DFT results

compound  system  method  remark  result
surface dissociation step H2(ad) → 2 H(ad) on molybdenum(321) with a pre-existing oxygen coverage of 10.8 atoms per nm²  1.11 nm² cell  RPBE//rev-vdW-DF2  -  ETS − EIS, with the adsorbed reactant as initial state 0.21 eV
CH3CH2I* → CH3CHI* + H* on Ru(0001) at a TMM precoverage of 2.9 nm⁻²  1.02 nm² cell, tmm: trimethylenemethane  optB88-vdW//rev-vdW-DF2  the same calculation in rev-vdW-DF2 missed its lab check on clean surfaces' barriers; further bonds break past the saddle  ETS − EIS, with the adsorbed reactant as initial state 1.70 eV; activation barrier for the back reaction starting from separately adsorbed products 1.06 eV; transition-state level on the energy profile, with the gas-phase reactant as zero 1.23 eV
reaction Al(N(CH3)2)(acac)* → Al(N(CH3)2)* + acac* on Al/Cu-terminated η2-CuAl(001) (axes b < c < a)  acac: acetylacetonate  optB88-vdW//rev-vdW-DF2  the same calculation in rev-vdW-DF2 missed its lab check  ETS − EIS, with the adsorbed reactant as initial state 1.67 eV
elementary step CH2CCHCHCHCCH* + * → CHCCHCHCHCCH* + H* on Rh(100)  -  r²SCAN+rVV10//rev-vdW-DF2  the same calculation in rev-vdW-DF2 missed its lab check  ETS − EIS, with the adsorbed reactant as initial state 0.24 eV; transition-state level on the energy profile, with the gas-phase reactant as zero -7.10 eV
reaction IrO(MeCp)* → IrO* + (MeCp)* on Ir(100)  -  RPBE//rev-vdW-DF2  an adsorbate's ring lies on the surface, and has nearly left its metal  ETS − EIS, with the adsorbed reactant as initial state 0.24 eV
MoOCl4* → MoOCl3* + Cl* on Si-terminated tetragonal MoSi2(112) with 16.9 preadsorbed Si atoms/nm²  1.24 nm² cell  optB88-vdW//rev-vdW-DF2  the same calculation in rev-vdW-DF2 missed its lab check on clean surfaces' barriers; the surface itself rearranges; the layer rearranges into a lower form than its reference; the layer has a lower arrangement that the search missed; the barrier may be too high, as the path starts above the reactants' lowest state; the saddle has no imaginary mode on a rigid slab; counts from the reactant's rearranged layer; the saddle is mainly another motion than the bond's breaking  ETS − EIS, with the adsorbed reactant as initial state 0.27 eV
reaction Al(EtCp)(CH3)2* → Al(EtCp)(CH3)* + CH3* on Al/Ru-terminated RuAl(110)  -  RPBE//rev-vdW-DF2  an adsorbate's ring lies on the surface, and has nearly left its metal; the top lies below the separated reactants or products  ETS − EIS, with the adsorbed reactant as initial state -0.11 eV
reaction Al(C2H5)2(hfac)* → Al(C2H5)2* + hfac* on Al/Cu-terminated θ-CuAl2(101)  hfac: hexafluoroacetylacetonate  r²SCAN+rVV10//rev-vdW-DF2  the same calculation in rev-vdW-DF2 missed its lab check; the path may rise further; only an estimate, as no saddle converged  ETS − EIS, with the adsorbed reactant as initial state 0.99 eV; transition-state level on the energy profile, with the gas-phase reactant as zero -1.10 eV